DFT (r2SCAN) gives Sc6PtAl3 (P2_1/m, #11) a net spin moment of 0.14 μB per atom.
r2SCAN+U shifted to the HSE06 gap gives CoFeRhO4 (P4122) a theoretical offset of the absorption onset above the band gap of 0.13 eV, a direct absorption onset at α = 10 μm⁻¹ of 3.12 eV, an α at 589 nm (direct transitions only) of 0.00 per μm and a maximum theoretical PV efficiency for a 0.5-micrometer-thick absorber (direct absorption only) of 8.8 %.